Calculated properties

r2SCAN gives interstitial O in amorphous InGaZnO4 of low density (5.53 g/cm³) (charge -1, with O bonded to Zn at 1.92 Å, Ga at 2.03 Å, In at 2.62 Å) (remark: a learned potential made the glass) a Bader partial charge on that oxygen of -0.83 e.

CCSD(T)//ωB97X-D3(BJ) predicts that the gas-phase dissociative electron attachment e⁻ + Te(OH)(OiPr) → Te(OiPr)⁻ + OH (remark: not checked against measurements) has a thermodynamic energy threshold E_thr at 0 K of 1.01 eV.

rev-vdW-DF2 predicts that the reaction Al(CH3)3* → Al(CH3)2* + CH3* on Mo(111) (remark: this method puts whole depositions too far uphill) has a reaction energy with each species adsorbed separately of 0.03 eV.

DD-PBE0 on HSE06 geometries predicts that the N_i-C_i associate in 4H-SiC (4H polytype, charge 0, spin 1/2, about C1 symmetry, nucleus: C with 1 N at 1.43 Å, 1 C at 1.50 Å and 2 Si at 1.84 to 1.85 Å, 1.5 Å from the atom with the most spin) (remark: this charge is never the stable one) has an A_iso(¹³C) of -16.5 MHz, an anisotropic ¹³C HFC A_aniso (A∥ = A_iso + 2A_aniso) of 5.74 MHz and a site spin magnetisation (Voronoi-cell integration) of 0.049 electrons.

ωB97M-V//ωB97X-D3(BJ) gives the gas-phase dissociative electron attachment e⁻ + SbMe2(SMe) → SbMe2⁻ + SMe (remark: not checked against measurements) a thermodynamic energy threshold E_thr at 0 K of 1.67 eV.

harmonic transition-state theory on optB88-vdW//rev-vdW-DF2 predicts that the surface dissociation step CH3CH(CH3)CH3* + * → CH3CH(CH2)CH3* + H* on Al/Rh-terminated RhAl(110) (remark: the same calculation in rev-vdW-DF2 missed its lab check on barriers) has a lg(k_fwd/s⁻¹) at 200 °C of 2.7, a lg(k_fwd/s⁻¹) at 300 °C of 4.4, a lg(k_fwd/s⁻¹) at 400 °C of 5.6, a log10 of the backward rate constant in site⁻¹ s⁻¹ at 300 °C and unit coverages of 8.3 and a log10 of the reaction probability per gas-surface collision at 300 °C of -6.4.

r2SCAN+rVV10 predicts that Ti_In in zinc-blende InSb (No. 216) has a Q_Bader(Ti), q = +1 of 1.38 e and a Q_Bader(Ti), q = 0 of 1.32 e.

PBE0-D3(BJ) gives the gas-phase reaction Hf(NMe2)4(PMe3) → Hf(NMe2)4 + PMe3 (remark: not checked against measurements) a BDE at 298 K of 53.5 kJ/mol and a reaction entropy change at 298 K, 1 bar of 184 J/(mol K).

scalar-relativistic r2SCAN gives the isolated neutral Li–I diatomic system (lowest-energy state found, classical scattering from the repulsive branch, as a function of c.m. collision energy) (remark: not checked against measurements) a momentum-transport cross section for collisions at 100 eV of 2.35 Å², a momentum-transport cross section for collisions at 300 eV of 1.23 Å², a momentum-transport cross section for collisions at 1000 eV of 0.512 Å² and a momentum-transport cross section for collisions at 3000 eV of 0.203 Å².

B2GP-PLYP-D3(BJ)//ωB97X-D3(BJ) predicts that gaseous TMDSO (name: 1,1,3,3-tetramethyldisiloxane) has a VIE of 10.12 eV and an adiabatic IP of 9.35 eV.

HSE06 on r2SCAN geometries predicts that a Zn atom (neighbours O at 1.91, 1.92, 2.06 and 2.29 Å; nearest metal Ga at 2.95 Å; 4.7 Å from the defect) at an O vacancy (charge +1; the missing O was bonded to 1 Ga and 3 Zn; nearest metals Ga at 1.8 Å, Zn at 1.9 Å, Zn at 2.3 Å, Zn at 2.7 Å and Zn at 3.0 Å) in amorphous In-Ga-Zn oxide (In:Ga:Zn = 1:3:6) (remark: not checked against measurements; a learned potential made the glass; the isotropic part lacks core polarization; this form is never the stable one in HSE06) has an A_iso(⁶⁷Zn) of 13.0 MHz, a principal ⁶⁷Zn hyperfine coupling constant of smallest magnitude of 12.5 MHz, a principal value of A(⁶⁷Zn) with the second-largest magnitude of 12.6 MHz and a principal value of A(⁶⁷Zn) with the largest magnitude of 13.7 MHz.

PBEsol on HSE06 geometries gives the V_N-Si_N associate in beta-Si3N4 (No. 176) (charge -3, spin 1/2, on the N site with 3 Si at a mean 1.74 Å and the N site with 3 Si at a mean 1.74 Å, about C1 symmetry, nucleus: Si with 2 N at 1.79 to 1.83 Å and 2 Si at 2.18 to 2.34 Å, 2.34 Å from the atom with the most spin) (remark: the isotropic part lacks core polarization) a ²⁹Si isotropic hyperfine coupling constant of -80.4 MHz and a ²⁹Si dipolar hyperfine coupling T (A∥ = a_iso + 2T) of -11.2 MHz.